Task: estimate the GGA-PBEsol result for the orthorhombic CuAu₂(010) surface [Pnma] (8.0 Å film).
Answer: mean distance to the nearest neighbour 2.623 Å, distance between the film's outermost nuclei 6.240 Å and shortest distance between two atoms 2.613 Å

Task: estimate the r²SCAN result for the tetragonal ScMg₅Ca₄(110) surface [P4/mmm] (5.4 Å film).
Answer: mean distance to the nearest neighbour 3.172 Å, distance between the film's outermost nuclei 3.180 Å and shortest distance between two atoms 2.935 Å

Task: estimate the r²SCAN result for the α-CTa₂(112̄0) surface [P3̄m1] (7.7 Å film).
Answer: mean distance to the nearest neighbour 2.125 Å, distance between the film's outermost nuclei 6.093 Å and shortest distance between two atoms 2.097 Å

Q: What does r²SCAN give for the monoclinic Ir₅Fe(010) surface [Cm] (8.1 Å film)?
A: The mean distance to the nearest neighbour is 2.557 Å, the distance between the film's outermost nuclei is 6.548 Å and the shortest distance between two atoms is 2.507 Å.

Task: estimate the r²SCAN result for the orthorhombic PtSi₂(010) surface [Pnnm] (12.0 Å film).
Answer: mean distance to the nearest neighbour 2.359 Å, distance between the film's outermost nuclei 10.28 Å and shortest distance between two atoms 2.320 Å

Task: estimate the r²SCAN result for the rhombohedral Mo₂VC₂(112̄0) surface [R3̄m] (8.9 Å film).
Answer: mean distance to the nearest neighbour 2.025 Å, distance between the film's outermost nuclei 7.598 Å and shortest distance between two atoms 1.944 Å

Q: What does r²SCAN give for the orthorhombic GaCu₂Y₂(100) surface [Cmmm] (8.1 Å film)?
A: The mean distance to the nearest neighbour is 2.628 Å, the distance between the film's outermost nuclei is 5.995 Å and the shortest distance between two atoms is 2.452 Å.

Q: What does r2SCAN+D3(BJ) give for a sheet of monoclinic SnTaSSe₃ [Pm] (2 layers)?
A: The mean distance to the nearest neighbour is 2.564 Å, the height between the outermost atoms is 9.151 Å and the mean spacing of the layers is 6.049 Å.

Q: What does r²SCAN give for the monoclinic Ga₂InSc₂N₅(001) surface [C2/m] (9.9 Å film)?
A: The mean distance to the nearest neighbour is 2.025 Å, the distance between the film's outermost nuclei is 9.151 Å and the shortest distance between two atoms is 1.909 Å.

Q: What does r²SCAN give for the tetragonal AlPd₄Sc₅(110) surface [P4/mmm] (4.6 Å film)?
A: The mean distance to the nearest neighbour is 2.666 Å, the distance between the film's outermost nuclei is 2.491 Å and the shortest distance between two atoms is 2.632 Å.

Task: estimate the GGA-PBEsol result for a (100) film of CaZnGa3 (about 8 Å thick, with Mg for the outermost Ca).
Answer: mean distance to the nearest neighbour 2.618 Å, height between the outermost atoms 6.596 Å and distance from a replaced site to the nearest atom of the rest of the film 2.809 Å

Q: What does GGA-PBEsol give for the tetragonal Al₃Fe₂Mn(101) surface [P4/mmm] (5.4 Å film)?
A: The mean distance to the nearest neighbour is 2.425 Å, the distance between the film's outermost nuclei is 4.504 Å and the shortest distance between two atoms is 2.406 Å.

Task: estimate the HSE result for the orthorhombic MgSr₂Sb₂(010) surface [Cmc2₁] (8.8 Å film).
Answer: mean distance to the nearest neighbour 3.011 Å, distance between the film's outermost nuclei 6.652 Å and shortest distance between two atoms 2.786 Å

Task: estimate the r²SCAN result for the tetragonal In₂CuAu₆(001) surface [P4₂/mnm] (8.0 Å film).
Answer: mean distance to the nearest neighbour 2.758 Å, distance between the film's outermost nuclei 6.622 Å and shortest distance between two atoms 2.613 Å

Task: estimate the r²SCAN result for the (11-20) surface of Mo2CrRuN4 [P3m1] (5.6 Å film).
Answer: mean distance to the nearest neighbour 1.983 Å, distance between the film's outermost nuclei 4.285 Å and shortest distance between two atoms 1.904 Å

Task: estimate the r²SCAN result for the rock-salt GaP(001) surface [Fm3̄m] (12.7 Å film).
Answer: mean distance to the nearest neighbour 2.508 Å, distance between the film's outermost nuclei 10.30 Å and shortest distance between two atoms 2.474 Å